Simulation summary

Ca2SnPbAsP (space group P4mm, #99), (001) in-plane biaxial strain of +1% | PBEsol | DOS within ~0.2 eV of EF 0.236 states/eV per atom | ΔE vs. the undeformed cell 1.850 meV atom⁻¹ | average in-plane stress (σxx + σyy)/2 (tensile > 0) 1.154 GPa